PBEsol predicts that ordered Hf₀.₅Zr₁.₅Au (110) (P4mm) (6.9 Å film) has a work function φ of 3.8 eV.

r2SCAN gives ZrPdSi (P6̄2m) an E_f of -1.0 eV atom⁻¹.

LDA predicts that CrMnIrSi (F4̄3m) (remark: doubtful) has a near-Fermi-level density of states (DOS, window half-width ≈ 0.2 eV) of 0.315 states/eV per atom, a mean Fermi speed of 2.375 10⁵ m/s, a spin polarization near the Fermi level of 73.90 % and a largest local spin magnetic moment μ_spin of 2.643 μ_B.

r2SCAN predicts that ZrMn₆Ge₆ (101̄1) (P6/mmm) (11.5 Å film) has a net spin moment of 1.2 μB per atom.

r²SCAN-L gives a neutral gallium vacancy (V_Ga) in Zr₄GaC₂ (Cmcm) (42-atom cell, from the pure elements) (remark: doubtful: it includes the strain energy of another functional's geometry) a defect formation enthalpy ΔHf of 2.7 eV.

r2SCAN gives potassium antimony hexafluoride (001) (Fm3̄m) (4.5 Å film) (remark: doubtful: it includes the strain energy of another functional's geometry) a surface formation energy of 0.1 J/m^2.

HSE06 gives neutral magnesium on the silicon site (Mg_Si) (site 2 of 3) in Mg₃GeSi₄N₈ (C2) (32-atom cell, from the pure elements) (remark: doubtful: it includes the strain energy of another functional's geometry) a defect formation enthalpy ΔHf of 0.1 eV.

SG4 gives Au₂CuSn₄ (C2/m) a near-Fermi-level density of states (DOS, window half-width ≈ 0.4 eV) of 0.373 states/eV per atom.

BEEF-vdW predicts that LiSnBr₃ (112̄0) (R3c) (14.4 Å film) has an electron affinity χ of 3.8 eV.

r2SCAN predicts that substitutional selenium on the nitrogen site (Se_N) (site 2 of 2) in β-NaFeO2-type magnesium silicon nitride (6.25% Se) has a net spin magnetisation per cell of 1 μ_B and a largest local spin magnetic moment μ_spin of 0.084 μ_B.

HISS gives ZrAuIn (P6₃mc) a calculated band gap of 0.0 eV.

r2SCAN gives SnPtO₄ (100) (Cmmm) (13.1 Å film) an ionization potential (IP) of 7.1 eV.

PBEsol predicts that Mg₃ZrAu₂ (110) (Pmc2₁) (4.0 Å film) has a work function φ of 3.7 eV.

HLE16 gives LiBa₂CuP₂ (112̄0) (P6̄m2) (6.4 Å film) an electron affinity χ of 2.0 eV.

r²SCAN+D3(BJ) predicts that ordered Hf₀.₅Zr₀.₅SSe (Cm) has a hole effective mass (harmonic mean over directions) of 0.332 m0.

LDA gives RbAu₂PSe₄ (I222) an electron effective mass of 0.33 m0.